r2SCAN+rVV10 gives MgCp2 adsorbed on amorphous SiO2 with 4.1 Si-CH3 per nm² (molecular adsorbate, areal density 0.69 nm⁻²) (remark: one small patch, and a learned potential made the glass) a shortest nonbonded distance from adsorbate Mg to surface H of 3.18 Å and a largest change in Mg-C bond length on adsorption of 0.044 Å.